First-principles data

When HfCp2Cl2 adsorbed on TiN(111), with a full layer of O in the places of the next N (molecularly adsorbed at 1.08 per nm²) is calculated with r2SCAN+rVV10 (remark: an idealized termination; a bond of the surface opens), the d_min(Cl_ads-Ti_surf) is 2.38 Å, the largest adsorption-induced change in Hf-Cl bond length is 0.183 Å, the largest adsorption-induced change in Hf-C bond length is -0.039 Å and the maximum change in C–C bond length upon adsorption is 0.014 Å. We ran r2SCAN+rVV10 on WCl5/hydroxylated anatase TiO2(001), terminal OH density 4.7 nm⁻² (molecularly adsorbed at 0.78 per nm²) (remark: the real surface's reconstruction is left out; a bond of the surface opens) and found that its d_min(Cl_ads-Ti_surf) is 2.41 Å, its d_min(W_ads-O_surf) is 1.82 Å, its shortest H-bond distance r(H···Cl), surface O-H donor is 2.43 Å and its largest adsorption-induced change in W-Cl bond length is 0.373 Å.